At the HSE06 level, stannite CZGeS shows a ΔE_f of -0.58 eV/atom.